Relaxed structures from a DFT study of these cases:
- a 2-atom Mg cluster on α-cristobalite SiO2(101) with 4.9 F per nm²
- a single Mg adatom on α-cristobalite SiO2(101) with 4.9 F per nm²
- a 3-atom Mg cluster on α-cristobalite SiO2(101) with 4.9 F per nm²
- a 4-atom Mg cluster on α-cristobalite SiO2(101) with 4.9 F per nm²
- a 5-atom Mg cluster on α-cristobalite SiO2(101) with 4.9 F per nm²
- a 6-atom Mg cluster on α-cristobalite SiO2(101) with 4.9 F per nm²

They can include metastable forms and reference structures, such as a clean host or a free molecule. Learned potentials proposed many of the starting structures, and made any amorphous part.

A slab (F8H8Mg4O56Si32), relaxed in r2SCAN+rVV10 with the first 40 atoms held:
108
Lattice="12.8567 0 0 -2.0524 12.6918 0 0 0 26.7" pbc="T T F"
H 7.08 2.814 2
H 3.353 5.987 2
H -0.375 9.16 2
H 8.755 12.333 2
H 1.73 0.184 2.474
H 10.859 3.357 2.474
H 7.132 6.53 2.474
H 3.405 9.703 2.474
O 5.86 1.102 3.332
O 2.133 4.275 3.332
O 11.262 7.448 3.332
O 7.535 10.621 3.332
Si 6.589 2.542 3.355
Si 2.862 5.715 3.355
Si -0.866 8.888 3.355
Si 8.264 12.061 3.355
Si 2.254 0.294 3.843
O 9.267 0.518 3.774
Si 11.383 3.467 3.843
O 5.539 3.691 3.774
Si 7.656 6.64 3.843
O 1.812 6.864 3.774
Si 3.929 9.813 3.843
O 10.941 10.037 3.774
O 0 2.816 3.898
O 9.129 5.989 3.898
O 5.402 9.162 3.898
O 1.675 12.335 3.898
Si 5.232 0.017 4.345
O 2.383 1.84 4.29
Si 1.505 3.19 4.345
O 11.512 5.013 4.29
Si 10.634 6.363 4.345
O 7.785 8.186 4.29
Si 6.907 9.536 4.345
O 4.058 11.359 4.29
O 7.806 2.578 4.414
O 4.078 5.75 4.414
O 0.351 8.923 4.414
O 9.48 12.096 4.414
Si 9.104 1.719 4.846
Si 5.376 4.892 4.846
Si 1.649 8.065 4.845
Si 10.778 11.238 4.846
O 10.408 2.674 4.866
O 6.68 5.847 4.866
O 2.953 9.019 4.866
O -0.774 12.191 4.865
O 5.259 0.644 5.834
O 1.54 3.83 5.828
O 10.665 6.989 5.834
O 6.936 10.163 5.835
O 8.906 1.127 6.333
O 5.174 4.298 6.331
O 1.445 7.47 6.331
O 10.575 10.649 6.333
Si 4.702 0.371 7.323
O 0.24 2.101 7.273
Si 0.975 3.541 7.311
O 9.353 5.288 7.319
Si 10.102 6.719 7.321
O 5.631 8.458 7.319
Si 6.379 9.89 7.323
O 1.912 11.626 7.324
O 3.656 1.529 7.73
O -0.076 4.693 7.726
O 9.063 7.884 7.72
O 5.334 11.051 7.729
Si 9.512 1.284 7.826
Si 5.777 4.452 7.824
Si 2.05 7.62 7.823
Si -1.675 10.8 7.826
O 10.984 0.628 7.898
O 7.247 3.79 7.898
O 3.522 6.962 7.894
O -0.204 10.14 7.893
O 9.653 2.839 8.237
O 5.923 6.006 8.238
O 2.193 9.173 8.242
O -1.528 12.355 8.24
Si 12.497 1.004 8.292
Si 8.755 4.17 8.312
Si 5.03 7.34 8.31
Si 1.303 10.51 8.314
O 5.916 0.414 8.384
O 2.18 3.575 8.383
O 11.316 6.75 8.385
O 7.589 9.926 8.389
O 8.521 0.511 8.831
Si 3.489 2.732 8.795
O 4.786 3.682 8.832
Si -0.237 5.897 8.79
O 1.065 6.84 8.829
Si 8.897 9.079 8.797
O 10.201 10.018 8.833
Si 5.171 12.258 8.788
F 12.573 1.633 9.733
F 8.796 4.736 9.778
F 5.068 7.907 9.776
F 1.342 11.074 9.781
F 3.284 2.143 10.231
F -0.443 5.304 10.226
F 8.692 8.458 10.221
F 4.955 11.663 10.227
Mg 7.425 11.451 12.439
Mg 11.106 1.327 12.63
Mg 10.462 11.323 12.602
Mg 8.838 12.156 15.02

A slab (F8H8Mg4O56Si32), relaxed in PBEsol with the first 40 atoms held:
108
Lattice="12.8567 0 0 -2.0524 12.6918 0 0 0 26.7" pbc="T T F"
H 7.08 2.814 2
H 3.353 5.987 2
H -0.375 9.16 2
H 8.755 12.333 2
H 1.73 0.184 2.474
H 10.859 3.357 2.474
H 7.132 6.53 2.474
H 3.405 9.703 2.474
O 5.86 1.102 3.332
O 2.133 4.275 3.332
O 11.262 7.448 3.332
O 7.535 10.621 3.332
Si 6.589 2.542 3.355
Si 2.862 5.715 3.355
Si -0.866 8.888 3.355
Si 8.264 12.061 3.355
Si 2.254 0.294 3.843
O 9.267 0.518 3.774
Si 11.383 3.467 3.843
O 5.539 3.691 3.774
Si 7.656 6.64 3.843
O 1.812 6.864 3.774
Si 3.929 9.813 3.843
O 10.941 10.037 3.774
O 0 2.816 3.898
O 9.129 5.989 3.898
O 5.402 9.162 3.898
O 1.675 12.335 3.898
Si 5.232 0.017 4.345
O 2.383 1.84 4.29
Si 1.505 3.19 4.345
O 11.512 5.013 4.29
Si 10.634 6.363 4.345
O 7.785 8.186 4.29
Si 6.907 9.536 4.345
O 4.058 11.359 4.29
O 7.806 2.578 4.414
O 4.078 5.75 4.414
O 0.351 8.923 4.414
O 9.48 12.096 4.414
Si 9.107 1.718 4.858
O 10.414 2.675 4.883
Si 5.379 4.891 4.859
O 6.686 5.848 4.882
Si 1.652 8.064 4.858
O 2.959 9.022 4.882
Si 10.781 11.237 4.858
O -0.768 12.194 4.883
O 5.261 0.637 5.847
O 1.53 3.811 5.846
O 10.661 6.985 5.846
O 6.944 10.168 5.841
O 8.902 1.13 6.354
O 5.176 4.306 6.356
O 1.453 7.479 6.356
O 10.575 10.648 6.354
Si 4.707 0.384 7.348
Si 10.114 6.726 7.349
O 5.64 8.458 7.327
Si 6.386 9.896 7.336
O 0.233 2.122 7.379
Si 0.985 3.558 7.351
O 9.369 5.288 7.372
O 1.895 11.644 7.369
O 3.665 1.556 7.748
O 9.063 7.892 7.748
O 5.332 11.059 7.739
O -0.062 4.726 7.751
O 10.985 0.606 7.923
Si 9.516 1.284 7.852
O 7.261 3.783 7.922
Si 5.791 4.46 7.855
O 3.533 6.965 7.929
Si 2.062 7.639 7.856
O -0.204 10.122 7.926
Si -1.671 10.805 7.852
O 9.675 2.837 8.283
O 5.952 6.018 8.276
Si 5.045 7.349 8.342
O 2.223 9.197 8.277
O -1.506 12.359 8.278
O 5.923 0.428 8.418
Si 12.489 0.996 8.368
O 2.205 3.617 8.415
Si 8.765 4.168 8.368
O 11.33 6.788 8.417
O 7.591 9.947 8.415
Si 1.3 10.518 8.362
Si 3.504 2.751 8.835
Si -0.225 5.923 8.834
Si 8.898 9.088 8.829
Si 5.176 12.256 8.821
O 8.533 0.511 8.877
O 4.816 3.688 8.884
O 1.075 6.877 8.88
O 10.199 10.042 8.881
F 8.791 4.717 9.848
F 5.105 7.948 9.806
F 1.324 11.069 9.845
F 12.51 1.535 9.852
F 3.283 2.137 10.269
F -0.447 5.329 10.274
F 8.682 8.496 10.273
F 4.966 11.651 10.263
Mg 3.179 5.884 12.022
Mg 3.299 9.008 12.757
Mg 2.638 12.227 13.007
Mg 5.902 7.171 13.086

A slab (F8H8Mg4O56Si32), relaxed in rev-vdW-DF2 with the first 40 atoms held:
108
Lattice="12.8567 0 0 -2.0524 12.6918 0 0 0 26.7" pbc="T T F"
H 7.08 2.814 2
H 3.353 5.987 2
H -0.375 9.16 2
H 8.755 12.333 2
H 1.73 0.184 2.474
H 10.859 3.357 2.474
H 7.132 6.53 2.474
H 3.405 9.703 2.474
O 5.86 1.102 3.332
O 2.133 4.275 3.332
O 11.262 7.448 3.332
O 7.535 10.621 3.332
Si 6.589 2.542 3.355
Si 2.862 5.715 3.355
Si -0.866 8.888 3.355
Si 8.264 12.061 3.355
Si 2.254 0.294 3.843
O 9.267 0.518 3.774
Si 11.383 3.467 3.843
O 5.539 3.691 3.774
Si 7.656 6.64 3.843
O 1.812 6.864 3.774
Si 3.929 9.813 3.843
O 10.941 10.037 3.774
O 0 2.816 3.898
O 9.129 5.989 3.898
O 5.402 9.162 3.898
O 1.675 12.335 3.898
Si 5.232 0.017 4.345
O 2.383 1.84 4.29
Si 1.505 3.19 4.345
O 11.512 5.013 4.29
Si 10.634 6.363 4.345
O 7.785 8.186 4.29
Si 6.907 9.536 4.345
O 4.058 11.359 4.29
O 7.806 2.578 4.414
O 4.078 5.75 4.414
O 0.351 8.923 4.414
O 9.48 12.096 4.414
Si 9.105 1.715 4.864
O 10.415 2.674 4.893
Si 5.377 4.887 4.865
O 6.688 5.848 4.892
Si 1.651 8.061 4.864
O 2.961 9.021 4.892
Si 10.779 11.234 4.865
O -0.767 12.193 4.892
O 5.264 0.648 5.847
O 1.534 3.823 5.846
O 10.663 6.996 5.846
O 6.947 10.178 5.842
O 8.892 1.112 6.357
O 5.164 4.287 6.358
O 1.437 7.459 6.357
O 10.564 10.63 6.356
Si 4.689 0.372 7.34
O 0.228 2.099 7.342
Si 0.969 3.547 7.343
O 9.362 5.265 7.337
Si 10.096 6.716 7.341
O 5.631 8.434 7.29
Si 6.367 9.884 7.328
O 1.889 11.619 7.33
O 3.633 1.536 7.743
O -0.092 4.708 7.746
O 9.03 7.872 7.746
O 5.299 11.038 7.735
O 10.983 0.573 7.925
Si 9.511 1.257 7.857
O 7.256 3.749 7.923
Si 5.784 4.431 7.859
O 3.526 6.925 7.924
Si 2.054 7.61 7.857
O -0.208 10.087 7.925
Si -1.677 10.777 7.857
O 9.679 2.816 8.286
O 5.954 5.995 8.277
Si 5.043 7.329 8.32
O 2.228 9.172 8.277
Si 1.303 10.498 8.342
O -1.5 12.337 8.279
O 5.896 0.412 8.428
Si 12.493 0.978 8.351
O 2.178 3.602 8.426
Si 8.766 4.15 8.352
O 11.303 6.775 8.426
O 7.561 9.93 8.428
Si 3.479 2.729 8.841
Si -0.249 5.904 8.837
Si 8.874 9.069 8.835
Si 5.152 12.236 8.825
O 8.519 0.486 8.879
O 4.799 3.664 8.889
O 1.063 6.851 8.887
O 10.183 10.018 8.884
F 12.525 1.549 9.83
F 8.799 4.731 9.827
F 5.1 7.952 9.781
F 1.336 11.076 9.82
F 3.26 2.103 10.276
F -0.47 5.298 10.279
F 8.661 8.464 10.28
F 4.946 11.619 10.268
Mg 3.152 5.773 12.092
Mg 3.297 8.928 12.877
Mg 5.973 7.084 13.046
Mg 2.609 12.256 12.962

A slab (F8H8Mg4O56Si32), relaxed in PBEsol with the first 40 atoms held:
108
Lattice="12.8567 0 0 -2.0524 12.6918 0 0 0 26.7" pbc="T T F"
H 7.08 2.814 2
H 3.353 5.987 2
H -0.375 9.16 2
H 8.755 12.333 2
H 1.73 0.184 2.474
H 10.859 3.357 2.474
H 7.132 6.53 2.474
H 3.405 9.703 2.474
O 5.86 1.102 3.332
O 2.133 4.275 3.332
O 11.262 7.448 3.332
O 7.535 10.621 3.332
Si 6.589 2.542 3.355
Si 2.862 5.715 3.355
Si -0.866 8.888 3.355
Si 8.264 12.061 3.355
Si 2.254 0.294 3.843
O 9.267 0.518 3.774
Si 11.383 3.467 3.843
O 5.539 3.691 3.774
Si 7.656 6.64 3.843
O 1.812 6.864 3.774
Si 3.929 9.813 3.843
O 10.941 10.037 3.774
O 0 2.816 3.898
O 9.129 5.989 3.898
O 5.402 9.162 3.898
O 1.675 12.335 3.898
Si 5.232 0.017 4.345
O 2.383 1.84 4.29
Si 1.505 3.19 4.345
O 11.512 5.013 4.29
Si 10.634 6.363 4.345
O 7.785 8.186 4.29
Si 6.907 9.536 4.345
O 4.058 11.359 4.29
O 7.806 2.578 4.414
O 4.078 5.75 4.414
O 0.351 8.923 4.414
O 9.48 12.096 4.414
Si 9.107 1.718 4.859
O 10.415 2.674 4.882
Si 5.38 4.891 4.859
O 6.686 5.849 4.882
Si 1.652 8.064 4.858
O 2.959 9.022 4.882
Si 10.781 11.237 4.858
O -0.768 12.194 4.882
O 5.262 0.638 5.847
O 1.534 3.809 5.847
O 10.669 6.995 5.842
O 6.936 10.156 5.846
O 8.901 1.135 6.357
O 5.18 4.304 6.356
O 1.448 7.476 6.354
O 10.577 10.649 6.354
Si 4.714 0.379 7.349
Si 0.986 3.55 7.35
O 9.368 5.279 7.327
Si 10.111 6.719 7.337
Si 6.384 9.9 7.348
O 0.241 2.112 7.375
O 5.625 8.469 7.371
O 1.908 11.637 7.37
O 3.666 1.548 7.749
O 9.058 7.88 7.747
O 5.342 11.074 7.746
O -0.064 4.716 7.75
O 10.984 0.61 7.924
Si 9.514 1.289 7.855
O 7.261 3.788 7.933
Si 5.791 4.464 7.855
O 3.524 6.951 7.932
Si 2.057 7.632 7.854
O -0.198 10.125 7.926
Si -1.669 10.8 7.853
O 9.676 2.843 8.286
O 5.947 6.02 8.281
O 2.219 9.187 8.283
O -1.512 12.353 8.289
O 5.926 0.436 8.421
Si 12.488 0.993 8.368
O 2.201 3.61 8.419
Si 8.771 4.179 8.352
O 11.319 6.77 8.416
Si 5.03 7.345 8.367
O 7.6 9.948 8.416
Si 1.307 10.515 8.365
Si 3.506 2.747 8.828
Si -0.23 5.914 8.829
Si 8.901 9.079 8.826
Si 5.179 12.265 8.834
O 8.539 0.518 8.886
O 4.807 3.697 8.882
O 1.07 6.869 8.881
O 10.208 10.025 8.878
F 12.512 1.542 9.85
F 8.828 4.779 9.814
F 5.06 7.892 9.849
F 1.333 11.066 9.845
F 3.289 2.148 10.273
F -0.441 5.321 10.273
F 8.686 8.486 10.269
F 4.961 11.652 10.269
Mg 5.749 1.748 12.574
Mg 8.774 2.108 12.728
Mg 6.948 4.546 12.784
Mg 7.045 2.649 15.156

A slab (F8H8Mg4O56Si32), relaxed in rev-vdW-DF2 with the first 40 atoms held:
108
Lattice="12.8567 0 0 -2.0524 12.6918 0 0 0 26.7" pbc="T T F"
H 7.08 2.814 2
H 3.353 5.987 2
H -0.375 9.16 2
H 8.755 12.333 2
H 1.73 0.184 2.474
H 10.859 3.357 2.474
H 7.132 6.53 2.474
H 3.405 9.703 2.474
O 5.86 1.102 3.332
O 2.133 4.275 3.332
O 11.262 7.448 3.332
O 7.535 10.621 3.332
Si 6.589 2.542 3.355
Si 2.862 5.715 3.355
Si -0.866 8.888 3.355
Si 8.264 12.061 3.355
Si 2.254 0.294 3.843
O 9.267 0.518 3.774
Si 11.383 3.467 3.843
O 5.539 3.691 3.774
Si 7.656 6.64 3.843
O 1.812 6.864 3.774
Si 3.929 9.813 3.843
O 10.941 10.037 3.774
O 0 2.816 3.898
O 9.129 5.989 3.898
O 5.402 9.162 3.898
O 1.675 12.335 3.898
Si 5.232 0.017 4.345
O 2.383 1.84 4.29
Si 1.505 3.19 4.345
O 11.512 5.013 4.29
Si 10.634 6.363 4.345
O 7.785 8.186 4.29
Si 6.907 9.536 4.345
O 4.058 11.359 4.29
O 7.806 2.578 4.414
O 4.078 5.75 4.414
O 0.351 8.923 4.414
O 9.48 12.096 4.414
Si 9.105 1.715 4.865
O 10.416 2.674 4.892
Si 5.378 4.888 4.865
O 6.688 5.848 4.892
Si 1.65 8.061 4.864
O 2.961 9.021 4.892
Si 10.78 11.234 4.864
O -0.766 12.193 4.892
O 5.262 0.65 5.846
O 1.533 3.824 5.845
O 10.67 7.008 5.841
O 6.939 10.167 5.846
O 8.889 1.114 6.357
O 5.166 4.286 6.359
O 1.438 7.458 6.357
O 10.565 10.632 6.357
Si 4.69 0.373 7.339
O 0.229 2.094 7.336
Si 0.962 3.545 7.339
O 9.354 5.263 7.286
Si 10.089 6.715 7.328
O 5.613 8.449 7.332
Si 6.361 9.893 7.338
O 1.895 11.618 7.333
O 3.627 1.534 7.741
O -0.103 4.702 7.742
O 9.022 7.869 7.738
O 5.305 11.06 7.734
O 10.978 0.577 7.925
Si 9.508 1.264 7.858
O 7.256 3.754 7.927
Si 5.784 4.437 7.859
O 3.519 6.919 7.936
Si 2.05 7.607 7.859
O -0.205 10.094 7.929
Si -1.677 10.777 7.859
Si 12.489 0.978 8.35
O 9.683 2.826 8.275
Si 8.772 4.162 8.326
O 5.953 5.999 8.278
Si 5.032 7.328 8.348
O 2.222 9.167 8.282
Si 1.307 10.499 8.348
O -1.508 12.335 8.289
O 5.894 0.424 8.43
O 2.168 3.603 8.425
O 11.285 6.76 8.425
O 7.566 9.937 8.428
Si 3.474 2.733 8.829
Si -0.261 5.898 8.832
Si 8.871 9.065 8.83
Si 5.15 12.248 8.835
O 8.518 0.496 8.885
O 4.787 3.675 8.883
O 1.05 6.847 8.882
O 10.187 10.006 8.88
F 12.521 1.56 9.825
F 8.842 4.795 9.78
F 5.073 7.906 9.825
F 1.342 11.08 9.823
F 3.248 2.119 10.271
F -0.469 5.29 10.276
F 8.661 8.456 10.273
F 4.935 11.613 10.267
Mg 5.832 1.742 12.493
Mg 8.923 2.187 12.567
Mg 6.987 4.639 12.653
Mg 7.198 2.714 15.079

A slab (F8H8Mg5O56Si32), relaxed in r2SCAN+rVV10 with the first 40 atoms held:
109
Lattice="12.8567 0 0 -2.0524 12.6918 0 0 0 26.7" pbc="T T F"
H 7.08 2.814 2
H 3.353 5.987 2
H -0.375 9.16 2
H 8.755 12.333 2
H 1.73 0.184 2.474
H 10.859 3.357 2.474
H 7.132 6.53 2.474
H 3.405 9.703 2.474
O 5.86 1.102 3.332
O 2.133 4.275 3.332
O 11.262 7.448 3.332
O 7.535 10.621 3.332
Si 6.589 2.542 3.355
Si 2.862 5.715 3.355
Si -0.866 8.888 3.355
Si 8.264 12.061 3.355
Si 2.254 0.294 3.843
O 9.267 0.518 3.774
Si 11.383 3.467 3.843
O 5.539 3.691 3.774
Si 7.656 6.64 3.843
O 1.812 6.864 3.774
Si 3.929 9.813 3.843
O 10.941 10.037 3.774
O 0 2.816 3.898
O 9.129 5.989 3.898
O 5.402 9.162 3.898
O 1.675 12.335 3.898
Si 5.232 0.017 4.345
O 2.383 1.84 4.29
Si 1.505 3.19 4.345
O 11.512 5.013 4.29
Si 10.634 6.363 4.345
O 7.785 8.186 4.29
Si 6.907 9.536 4.345
O 4.058 11.359 4.29
O 7.806 2.578 4.414
O 4.078 5.75 4.414
O 0.351 8.923 4.414
O 9.48 12.096 4.414
Si 9.104 1.718 4.847
Si 5.376 4.891 4.847
Si 1.649 8.065 4.845
Si 10.778 11.237 4.847
O 10.408 2.674 4.868
O 6.68 5.847 4.867
O 2.954 9.02 4.867
O -0.774 12.192 4.867
O 5.267 0.654 5.831
O 1.536 3.816 5.835
O 10.661 6.992 5.834
O 6.943 10.174 5.83
O 8.9 1.122 6.332
O 5.171 4.301 6.334
O 1.446 7.473 6.331
O 10.577 10.643 6.333
Si 4.703 0.368 7.314
O 0.233 2.106 7.321
Si 0.979 3.54 7.324
O 9.371 5.276 7.322
Si 10.109 6.713 7.325
O 5.651 8.442 7.284
Si 6.384 9.883 7.314
O 1.91 11.621 7.284
O 3.656 1.521 7.733
O -0.067 4.699 7.73
O 9.062 7.868 7.739
O 5.328 11.03 7.731
Si 9.508 1.27 7.824
Si 5.782 4.445 7.825
Si 2.057 7.623 7.821
Si -1.675 10.796 7.826
O 10.978 0.61 7.894
O 7.254 3.787 7.888
O 3.53 6.968 7.887
O -0.202 10.136 7.896
O 9.652 2.823 8.245
O 5.927 6 8.247
O 2.201 9.178 8.24
O -1.526 12.349 8.242
Si 12.486 0.99 8.313
Si 8.762 4.16 8.312
Si 5.042 7.34 8.289
Si 1.31 10.515 8.289
O 5.911 0.393 8.384
O 2.192 3.577 8.387
O 11.324 6.756 8.385
O 7.588 9.92 8.386
O 8.521 0.491 8.831
Si 3.496 2.726 8.8
O 4.804 3.662 8.834
Si -0.23 5.903 8.796
O 1.076 6.842 8.828
Si 8.897 9.075 8.8
O 10.194 10.024 8.834
Si 5.167 12.239 8.791
F 5.096 7.953 9.741
F 1.378 11.116 9.745
F 12.521 1.556 9.779
F 8.795 4.728 9.778
F 3.288 2.123 10.232
F -0.44 5.302 10.228
F 8.681 8.489 10.238
F 4.957 11.647 10.228
Mg 2.95 6.13 12.033
Mg -0.09 8.725 12.071
Mg 3.087 9.354 12.692
Mg 5.705 7.546 13.048
Mg 0.894 11.669 13.026

A slab (F8H8Mg5O56Si32), relaxed in r2SCAN+rVV10 with the first 40 atoms held:
109
Lattice="12.8567 0 0 -2.0524 12.6918 0 0 0 26.7" pbc="T T F"
H 7.08 2.814 2
H 3.353 5.987 2
H -0.375 9.16 2
H 8.755 12.333 2
H 1.73 0.184 2.474
H 10.859 3.357 2.474
H 7.132 6.53 2.474
H 3.405 9.703 2.474
O 5.86 1.102 3.332
O 2.133 4.275 3.332
O 11.262 7.448 3.332
O 7.535 10.621 3.332
Si 6.589 2.542 3.355
Si 2.862 5.715 3.355
Si -0.866 8.888 3.355
Si 8.264 12.061 3.355
Si 2.254 0.294 3.843
O 9.267 0.518 3.774
Si 11.383 3.467 3.843
O 5.539 3.691 3.774
Si 7.656 6.64 3.843
O 1.812 6.864 3.774
Si 3.929 9.813 3.843
O 10.941 10.037 3.774
O 0 2.816 3.898
O 9.129 5.989 3.898
O 5.402 9.162 3.898
O 1.675 12.335 3.898
Si 5.232 0.017 4.345
O 2.383 1.84 4.29
Si 1.505 3.19 4.345
O 11.512 5.013 4.29
Si 10.634 6.363 4.345
O 7.785 8.186 4.29
Si 6.907 9.536 4.345
O 4.058 11.359 4.29
O 7.806 2.578 4.414
O 4.078 5.75 4.414
O 0.351 8.923 4.414
O 9.48 12.096 4.414
Si 9.104 1.719 4.846
Si 5.376 4.892 4.846
Si 1.649 8.065 4.845
Si 10.779 11.238 4.846
O 10.408 2.673 4.866
O 6.68 5.846 4.865
O 2.953 9.02 4.867
O -0.774 12.193 4.866
O 5.259 0.643 5.835
O 1.544 3.826 5.831
O 10.669 6.984 5.836
O 6.931 10.159 5.836
O 8.896 1.128 6.332
O 5.173 4.296 6.33
O 1.44 7.472 6.33
O 10.575 10.655 6.335
O 0.222 2.084 7.244
Si 4.693 0.357 7.319
Si 0.962 3.524 7.303
O 9.328 5.272 7.284
Si 10.085 6.701 7.313
O 5.603 8.449 7.301
Si 6.364 9.877 7.321
O 1.903 11.61 7.302
O 3.642 1.511 7.729
O -0.094 4.67 7.717
O 9.046 7.865 7.708
O 5.328 11.043 7.734
Si 9.483 1.283 7.83
Si 5.758 4.449 7.83
Si 2.032 7.612 7.828
Si -1.691 10.792 7.834
O 10.957 0.626 7.91
O 7.226 3.784 7.924
O 3.501 6.951 7.909
O -0.216 10.144 7.913
O 9.635 2.837 8.245
O 5.905 6.002 8.245
Si 12.475 0.999 8.269
Si 8.741 4.172 8.305
Si 5.012 7.338 8.308
O 2.174 9.163 8.258
Si 1.298 10.51 8.312
O -1.556 12.349 8.263
O 5.894 0.391 8.393
O 2.149 3.539 8.395
O 11.283 6.71 8.395
O 7.569 9.892 8.392
O 8.491 0.516 8.833
Si 3.472 2.711 8.797
O 4.757 3.677 8.825
Si -0.257 5.872 8.786
O 1.036 6.827 8.819
Si 8.881 9.052 8.795
O 10.185 9.994 8.825
Si 5.154 12.242 8.803
F 12.558 1.68 9.706
F 8.809 4.764 9.759
F 5.061 7.919 9.767
F 1.356 11.098 9.77
F 3.277 2.121 10.235
F -0.443 5.266 10.22
F 8.696 8.411 10.212
F 4.94 11.65 10.237
Mg 8.526 11.577 12.099
Mg 12.502 1.445 12.246
Mg -1.173 11.519 12.688
Mg 2.016 1.255 14.515
Mg 9.936 12.627 14.766

A slab (F8H8Mg5O56Si32), relaxed in r2SCAN+rVV10 with the first 40 atoms held:
109
Lattice="12.8567 0 0 -2.0524 12.6918 0 0 0 26.7" pbc="T T F"
H 7.08 2.814 2
H 3.353 5.987 2
H -0.375 9.16 2
H 8.755 12.333 2
H 1.73 0.184 2.474
H 10.859 3.357 2.474
H 7.132 6.53 2.474
H 3.405 9.703 2.474
O 5.86 1.102 3.332
O 2.133 4.275 3.332
O 11.262 7.448 3.332
O 7.535 10.621 3.332
Si 6.589 2.542 3.355
Si 2.862 5.715 3.355
Si -0.866 8.888 3.355
Si 8.264 12.061 3.355
Si 2.254 0.294 3.843
O 9.267 0.518 3.774
Si 11.383 3.467 3.843
O 5.539 3.691 3.774
Si 7.656 6.64 3.843
O 1.812 6.864 3.774
Si 3.929 9.813 3.843
O 10.941 10.037 3.774
O 0 2.816 3.898
O 9.129 5.989 3.898
O 5.402 9.162 3.898
O 1.675 12.335 3.898
Si 5.232 0.017 4.345
O 2.383 1.84 4.29
Si 1.505 3.19 4.345
O 11.512 5.013 4.29
Si 10.634 6.363 4.345
O 7.785 8.186 4.29
Si 6.907 9.536 4.345
O 4.058 11.359 4.29
O 7.806 2.578 4.414
O 4.078 5.75 4.414
O 0.351 8.923 4.414
O 9.48 12.096 4.414
Si 9.104 1.718 4.846
Si 5.376 4.892 4.844
Si 1.649 8.065 4.846
Si 10.778 11.237 4.847
O 10.408 2.674 4.867
O 6.681 5.847 4.868
O 2.954 9.02 4.867
O -0.774 12.193 4.867
O 5.261 0.645 5.835
O 1.534 3.819 5.834
O 10.67 7.002 5.83
O 6.942 10.172 5.831
O 8.9 1.126 6.332
O 5.17 4.298 6.329
O 1.451 7.469 6.332
O 10.576 10.641 6.332
Si 4.712 0.37 7.328
O 0.254 2.101 7.327
Si 0.988 3.541 7.327
O 9.384 5.269 7.287
Si 10.115 6.711 7.315
O 5.646 8.448 7.293
Si 6.383 9.887 7.317
O 1.917 11.626 7.328
O 3.667 1.526 7.742
O -0.063 4.692 7.741
O 9.059 7.856 7.736
O 5.335 11.037 7.735
Si 9.517 1.27 7.821
Si 5.789 4.447 7.815
Si 2.059 7.622 7.824
Si -1.668 10.788 7.822
O 10.989 0.615 7.881
O 7.262 3.79 7.873
O 3.532 6.963 7.895
O -0.197 10.127 7.888
O 9.659 2.825 8.243
O 5.937 6.002 8.235
O 2.207 9.175 8.24
O -1.524 12.34 8.245
Si 12.496 0.985 8.313
Si 8.771 4.163 8.283
Si 5.045 7.338 8.292
Si 1.309 10.507 8.314
O 5.931 0.409 8.384
O 2.205 3.588 8.384
O 11.322 6.748 8.384
O 7.595 9.917 8.383
O 8.541 0.486 8.832
Si 3.505 2.735 8.803
O 4.814 3.672 8.832
Si -0.228 5.901 8.799
O 1.071 6.848 8.831
Si 8.901 9.068 8.792
O 10.205 10.008 8.831
Si 5.178 12.246 8.8
F 8.81 4.768 9.739
F 12.522 1.55 9.779
F 5.111 7.928 9.752
F 1.338 11.068 9.782
F 3.296 2.151 10.24
F -0.443 5.319 10.238
F 8.688 8.481 10.232
F 4.968 11.649 10.233
Mg 5.707 4.798 12.126
Mg 3.069 6.64 12.207
Mg 8.035 2.584 12.334
Mg 8.742 5.664 13.092
Mg 5.879 7.878 13.256
